formula; space group; system; theory; remark; result
BiSb3Se3Te3; P1; -; HSE06@PBE; -; calculated energy separation between the highest filled and lowest empty states 0.134 eV
Li2SnWO6; #146; neutral W-site vacancy, 40-atom cell; HSE06@PBE; -; "calculated energy separation between the highest filled and lowest empty states 1.636 eV; total spin moment per cell 6 μB; maximum spin magnetic moment on a single atom 0.499 μB"
wurtzite CdO; -; In substitutional on Cd, under -1% of biaxial strain in the (0001) plane, 1 in 18; GGA-PBE; -; calculated energy separation between the highest filled and lowest empty states 0.000 eV
ordered Sn0.125Si0.375Ge0.5; #38; neutral antisite Si on the Sn sublattice, under -2% of biaxial strain in the (001) plane, 32-atom cell; GFN1-xTB (tight binding); -; calculated energy separation between the highest filled and lowest empty states 0.000 eV
NbP2; C2/m; neutral P vacancy (4-fold site), 36-atom cell; PBE0; doubtful: the step to a band edge, which was taken from another method's bands, may not hold here; calculated energy separation between the highest filled and lowest empty states 0.000 eV
In3NP2; #6; C substitutional on N (site 2 of 2), 1 in 4; LDA; -; calculated energy separation between the highest filled and lowest empty states 0.000 eV
rhombohedral BiFeO3; #161; Mn substitutional on Fe, 1 in 6; HSEsol; -; "calculated energy separation between the highest filled and lowest empty states 1.831 eV; total spin moment per cell 1 μB; maximum spin magnetic moment on a single atom 4.106 μB"
K6MnO4; #186; In substitutional on Mn, 1 in 4; r2SCAN+rVV10; doubtful: the moment doesn't fit the electron count, so bands are partly filled on this k-mesh; calculated energy separation between the highest filled and lowest empty states 0.000 eV